DFT results

isolated Ru adatom on Ru(0001) with 0.25 ML of Cr substituted into the surface layer by PBEsol (remark: functionals disagree on its spin; the added element's arrangement is assumed) -> shortest distance to an Cr atom at the most stable adsorption site 2.13 Å, height above the topmost atom of the clean surface at the most stable adsorption site 1.61 Å, q_Bader at the most stable adsorption site -0.20 e, Hirshfeld spin moment (absolute value) of the adsorbed atom at its global-minimum adsorption site 0.00 Bohr magnetons